First-principles data

* bare Mo(110), reaction Ru(tmm)(CO)3 → C7H5O3Ru* + H* (by C-H scission; Ru(tmm)(CO)3 = tricarbonyl(trimethylenemethane)ruthenium) at a full inhibitor layer of pyridine (bound by pyridine → C5H4N* + ½ H2; 4.6 per nm²), less one molecule per cell,, 1.54 nm² cell, gas at 10 Pa: transition-state theory on optB88-vdW//r2SCAN+rVV10 (remark: not checked against measurements; assumes that the H is carried off; the inhibitors move aside, over an unknown barrier; with estimated vibrations) log10(net TOF / s⁻¹) at 150 °C, without competing reactions -7.3, log10(net TOF / s⁻¹) at 250 °C, without competing reactions -6.5, log10(net TOF / s⁻¹) at 350 °C, without competing reactions -5.9
* Sr$_{3}$Ti$_{2}$O$_{7}$ in the Ruddlesden-Popper structure with lanthanum on strontium sites and aluminum on titanium sites (1 La and 1 Al in 2 formula units), lowest arrangement found, stress-free, space group Pm, the ideal Ruddlesden-Popper cell's axes a ≤ b, single domain at 0 K and fixed strain: PBEsol (remark: the same calculation in r2SCAN+rVV10 missed its lab check; functionals disagree on whether it's polar; the cell is polar, so this may be a frozen ferroelectric's response) smallest principal component of the static permittivity tensor 31.4, middle eigenvalue of the static dielectric tensor 67.9, largest eigenvalue of the static dielectric tensor 81.7
* 3C-carborundum (F$\bar{4}$3m), silicon–carbon divacancy (V$_{Si}$–V$_{C}$), 3C polytype, charge 0, spin 1, about C3v symmetry, nucleus: Si with 4 C at 1.83 to 1.91 Å, 1.83 Å from the atom with the most spin, mean of 3 alike: HSE06 (remark: the isotropic part lacks core polarization) A$_{iso}$(²⁹Si) 12.5 MHz, ²⁹Si dipolar hyperfine coupling T (A∥ = a$_{iso}$ + 2T) 0.14 MHz
* clean Ru(0001) surface, O atom (bonded to C, and to Ru of the surface) of intact adsorbed acetic acid, surface coverage 0.99 nm⁻²: RPBE ΔSCF on r2SCAN+rVV10 geometries (remark: not checked against measurements) O 1s core-level shift (CLS) from O bound to C in gas-phase AcOH after conversion to the vacuum scale by adding the adsorbate-free surface's work function -1.07 eV